RPBE on r2SCAN+rVV10 geometries run on single Pt atom adsorbed on a free-standing 1H-MoS2 monolayer containing one substitutional Re at one Mo site (remark: the same calculation in r2SCAN+rVV10 missed its lab check; the top is a crossing of two electronic states) finished: energy relative to the free atom (at the transition state for passing through) = 1.97 eV, energy relative to an adatom on the pristine sheet (at the transition state for passing through) = 4.11 eV
DFT-LDA run on zinc blende Al0.67Sc0.33N with In on 12.5% of the cation sites, stress-free, one quasi-random Al26Sc16In6N48 cell (remark: not checked against measurements) finished: lattice constant a = 4.566 Å
ωB97M-V//r2SCAN+rVV10 run on (benzene)(1,3-cyclohexadiene)ruthenium adsorbed on hydroxylated α-Al2O3(0001), with 15.3 bridging OH per nm², non-dissociative adsorption, θ = 0.73 nm⁻² (remark: not checked against measurements) finished: adsorption energy (negative if bound) = -0.94 eV
HSE run on beta-Si3N4 [P63/m], vanadium substituting for Si, total magnetization (μB): 2 for q = -1, 3 for q = -2 (remark: such values missed their lab check) finished: emission width at 0 K (hole capture at charge -2) = 0.58 eV
CCSD(T)//ωB97X-D3(BJ) run on gas-phase ligand exchange Ni(CH2CHCH2)Cp + Al(CH3)3 → Ni(CH3)Cp + Al(CH2CHCH2)(CH3)2 (remark: not checked against measurements; a large T1 diagnostic) finished: reaction enthalpy at 298 K = 165.1 kJ/mol
transition-state theory with Eckart tunneling on PBE0-D3(BJ)//ωB97X-D3(BJ) run on gas-phase reaction Hf(MeCp)2(CH3)2 + B(OH)(OSiH3)2 → Hf(OB(OSiH3)2)(MeCp)2(CH3) + CH4, second reactant: a molecular model of boron's hydroxyl; surface modeled: silica (remark: not checked against measurements) finished: log10 of the rate constant in cm³ molecule⁻¹ s⁻¹ (100 °C, high-pressure limit) = -20.4, log10 of the rate constant in cm³ molecule⁻¹ s⁻¹ (200 °C, high-pressure limit) = -19.8, log10 of the rate constant in cm³ molecule⁻¹ s⁻¹ (300 °C, high-pressure limit) = -19.4, log10 of the rate constant in cm³ molecule⁻¹ s⁻¹ (400 °C, high-pressure limit) = -19.2
rev-vdW-DF2 run on Al(CH3CH(CH2)CH3)2Cp adsorbed on Al-terminated θ-CuAl2(001) (remark: this method missed its lab check on binding energies) finished: harmonic free energy of adsorption at 10 Pa (200 °C) = 0.21 eV, harmonic free energy of adsorption at 10 Pa (300 °C) = 0.53 eV, harmonic free energy of adsorption at 10 Pa (400 °C) = 0.84 eV
rev-vdW-DF2//r2SCAN+rVV10 run on clean Co(0001) surface, bis(ethylcyclopentadienyl)ruthenium adsorbed on a full inhibitor layer of acetic acid (bound by AcOH → C2H3O2* + ½ H2; 6.8 per nm²), less one molecule per cell,, surface cell area 1.47 nm² (remark: not checked against measurements) finished: molecular adsorption energy (negative if bound) = -0.85 eV
PBEsol ΔSCF on r2SCAN+rVV10 geometries run on Si-terminated bare CoSi2(111) surface (outermost trilayer Si-Co-Si), surface Si atom (bonded to 3 Co and 2 Si, and to C of the adsorbate; level with the adsorbate-free surface's top heavy atom) beside intact adsorbed W(CO)6, surface concentration Γ = 0.91 nm⁻² (remark: its lab check passed, but had no case like this; partly dissociated, with a bond stretched by over 18%; at best metastable, as a reacted form is lower) finished: core-level Si 2p3/2 binding energy (from the Fermi level, calibrated to one measured line) = 99.31 eV, core-level Si 2p3/2 binding-energy shift (relative to the substrate's own line) = -0.26 eV
r²SCAN run on non-crystalline In–Ga–Zn oxide with [In]:[Ga]:[Zn] = 1:3:6, Zn atom (bonded to 4 O; to 5 O without the defect; 3.99 Å from the defect) at interstitial H (charge -1; as a hydroxyl; nearest metals Ga at 2.3 Å, Zn at 2.4 Å, Zn at 2.7 Å, Zn at 2.8 Å and In at 3.0 Å) (remark: such values missed their lab check; a learned potential made the glass; metals trap two of the electrons, and in HSE06 such forms are almost never as stable as charge +1) finished: quadrupole coupling C_Q of ⁶⁷Zn = -18.1 MHz, field-gradient asymmetry η = 0.58
RPBE//rev-vdW-DF2 run on PF3 on CsCl-type RuSi(110) with mixed Ru/Si termination, supercell area of 0.97 nm² (remark: not checked against measurements; at best metastable in rev-vdW-DF2; a forced packing, past saturation) finished: mean adsorption energy per adsorbate (negative if bound) (7.2 per nm²) = 0.85 eV
r2SCAN+rVV10 run on porous low-k organosilicate glass (SiCOH) with two methyl groups per three Si atoms (simulated as Si27C18O45H54), one Ar atom, at the transition state in the bottleneck of one simulation cell, centered 2.52 Å from the nearest atom of the unperturbed glass, shortest contact Ar···H 2.83 Å (remark: the glass is a bond-switching model) finished: Bader charge of Ar = 0.00 e, largest displacement of an atom of the glass = 0.32 Å, strain energy of the glass = 0.02 eV
r2SCAN+rVV10 run on a shorted capacitor of polar (Pca21) Hf0.5Zr0.5O2 (001) between Mo(001) electrodes, 8 cation planes thick, ordered alloy, bcc Mo strained to fit the film, abrupt single-domain model, polarization counted from cubic fluorite (remark: this method missed its lab check; the electrode is strained by up to 5.6%; includes any change in the interface's bonding) finished: change in the electron barrier on polarization switching (pointing away from the electrode minus toward it) = -0.27 eV, change in the electron barrier on polarization switching (pointing away from the electrode minus toward it, scaled to a thick film) = -0.25 eV, effective screening length = -0.020 Å
r2SCAN+rVV10 run on Al,Y-codoped t-Hf0.5Zr0.5O2 (P42/nmc) with 3.12% Al and 3.12% Y on the cation sublattice and 1.56% of O sites vacant for charge compensation, relaxed lattice parameters and positions (zero stress), one Hf15Zr15AlYO63 SQS, no configurational averaging (remark: this method missed its lab check; the tetragonal cell is distorted, and is tetragonal only on average) finished: mean static permittivity (at fixed strain) = 42.7, lowest principal static permittivity (at fixed strain) = 19.2, middle principal static permittivity (at fixed strain) = 40.4, highest principal static permittivity (at fixed strain) = 68.4
DFT-LDA run on polar orthorhombic (Pca2_1) HfO2, Gd on 6.25% of cation sites, Ti on 3.12% of cation sites, compensating O vacancies on 1.56% of O sites, cell relaxed to zero stress, single Hf29Gd2TiO63 SQS, all units switched together through Pbcm, oxygen penetrating the cation planes (remark: the same calculation in r2SCAN+rVV10 missed its lab check; real films switch at far lower fields) finished: intrinsic coercive field from the path's steepest slope (forward) = 17.5 MV/cm, intrinsic coercive field from the path's steepest slope (backward) = 19.2 MV/cm
CCSD(T)//ωB97X-D3(BJ) run on gas-phase electron-impact dissociative ionization e + SiHFI2 → SiHI2⁺ + F + 2e (remark: not checked against measurements) finished: thermochemical threshold energy at 0 K = 13.67 eV